formula  case  method  remark  result
amorphous Ga-Zn oxide (Ga:Zn = 1:5)  O atom (bonded to 1 Ga and 3 Zn; 3.87 Å from the defect) at an O vacancy (charge 0; the missing O was bonded to 1 Ga and 3 Zn; nearest metals Ga at 1.5 Å, Zn at 1.6 Å, Zn at 2.7 Å, Zn at 2.8 Å and Zn at 3.1 Å)  r2SCAN  such values missed their lab check; a learned potential made the glass  quadrupole coupling C_Q of ¹⁷O 2.82 MHz; field-gradient asymmetry η 0.88
a-InGaO (In:Ga = 1:1)  O atom (bonded to 1 In and 2 Ga at 1.84 to 2.14 Å), defect-free, melt-quenched sample 8  LAK on r2SCAN geometries  such values missed their lab check; a learned potential made the glass  quadrupole coupling C_Q of ¹⁷O 4.94 MHz
amorphous 1:2:1 indium-gallium-zinc oxide  O atom (bonded to 1 In and 2 Ga; to 2 In and 2 Ga without the defect; 3.30 Å from the defect) at an O vacancy (charge 0; the missing O was bonded to 1 In and 2 Ga; nearest metals Ga at 1.4 Å, Ga at 1.5 Å, In at 3.3 Å, In at 3.4 Å and Ga at 3.5 Å)  HSE06 on r2SCAN geometries  such values missed their lab check; a learned potential made the glass; includes a lasting rearrangement of the glass  quadrupole coupling C_Q of ¹⁷O 5.26 MHz
a-InGaO (In:Ga = 2:1)  O atom (bonded to 3 In and 1 Ga; 2.53 Å from the defect) at interstitial H (charge +1; as a hydroxyl; nearest metals In at 2.3 Å, In at 2.6 Å, In at 2.7 Å, In at 2.7 Å and Ga at 3.0 Å)  r2SCAN  such values missed their lab check; a learned potential made the glass  quadrupole coupling C_Q of ¹⁷O -2.14 MHz; field-gradient asymmetry η 0.88
a-InZnO (In:Zn = 2:1)  O atom (bonded to 3 In; 2.91 Å from the defect) at an O vacancy with one H 4.4 Å away (charge -1; as H on metal; the missing O was bonded to 2 In and 2 Zn; the metals nearest to the vacant site are In at 1.8 Å, In at 2.0 Å, Zn at 2.2 Å, Zn at 3.2 Å and In at 3.5 Å)  r2SCAN  such values missed their lab check; a learned potential made the glass; the structure isn't a minimum in HSE06; it may ionize in a larger cell; metals trap two of the electrons, and in HSE06 such forms are almost never as stable as charge +1  quadrupole coupling C_Q of ¹⁷O 4.82 MHz; field-gradient asymmetry η 0.37
a-InGaO (In:Ga = 1:5)  O atom (of a hydroxyl; neighbours Ga at 1.91 Å (which has 4 O), Ga at 1.95 Å (5 O); H at 0.992 Å; 0.99 Å from the defect) at interstitial H (charge +1; as a hydroxyl; nearest metals Ga at 2.3 Å, Ga at 2.5 Å, Ga at 2.6 Å, Ga at 2.7 Å and Ga at 2.9 Å)  HSE06 on r2SCAN geometries  such values missed their lab check; a learned potential made the glass  quadrupole coupling C_Q of ¹⁷O 6.48 MHz; field-gradient asymmetry η 0.68
amorphous 2:1:3 indium-gallium-zinc oxide  O atom (bonded to 2 In and 1 Ga; 3.95 Å from the defect) at interstitial H (charge +1; as a hydroxyl; nearest metals Zn at 2.4 Å, Zn at 2.5 Å, In at 2.5 Å, Ga at 2.7 Å and In at 2.7 Å)  r2SCAN  such values missed their lab check; a learned potential made the glass; includes a lasting rearrangement of the glass  quadrupole coupling C_Q of ¹⁷O 4.20 MHz; field-gradient asymmetry η 0.35
a-GaZnO (Ga:Zn = 2:1)  O atom (bonded to 3 Ga and 1 Zn at 1.88 to 2.28 Å), defect-free, melt-quenched sample 5  LAK on r2SCAN geometries  such values missed their lab check; a learned potential made the glass  quadrupole coupling C_Q of ¹⁷O -3.25 MHz
amorphous In-Ga-Zn oxide (In:Ga:Zn = 1:4:1)  O atom (bonded to 1 In and 2 Ga; 3.93 Å from the defect) at interstitial H (charge +1; as a hydroxyl; nearest metals Ga at 2.3 Å, Zn at 2.4 Å, Zn at 2.4 Å, Ga at 2.7 Å and Ga at 3.0 Å)  HSE06 on r2SCAN geometries  such values missed their lab check; a learned potential made the glass  quadrupole coupling C_Q of ¹⁷O 5.01 MHz
a-GaZnO (Ga:Zn = 1:1)  O atom (bonded to 2 Ga and 1 Zn at 1.82 to 1.96 Å) (the lower in coupling of 2 such), defect-free, melt-quenched sample 4  r2SCAN with semicore states  such values missed their lab check; a learned potential made the glass  quadrupole coupling C_Q of ¹⁷O 5.70 MHz
amorphous 2:3:1 indium-gallium-zinc oxide  O atom (bonded to 3 In and 1 Zn; 3.21 Å from the defect) at an O vacancy with one H 4.2 Å away (charge -1; as H on metal; the missing O was bonded to 2 In and 2 Ga; the metals nearest to the vacant site are In at 1.6 Å, Zn at 1.8 Å, Ga at 1.9 Å, Ga at 3.1 Å and Ga at 3.6 Å)  HSE06 on r2SCAN geometries  such values missed their lab check; a learned potential made the glass; it may ionize in a larger cell; metals trap two of the electrons, and in HSE06 such forms are almost never as stable as charge +1  quadrupole coupling C_Q of ¹⁷O -1.54 MHz
amorphous 3:1:1 indium-gallium-zinc oxide  O atom (bonded to 1 In, 1 Ga and 2 Zn; 2.85 Å from the defect) at interstitial H (charge +1; as a hydroxyl; nearest metals In at 2.4 Å, Zn at 2.5 Å, Zn at 2.6 Å, In at 2.6 Å and In at 2.6 Å)  LAK on r2SCAN geometries  such values missed their lab check; a learned potential made the glass; the sign means little, as η is near 1  quadrupole coupling C_Q of ¹⁷O 1.84 MHz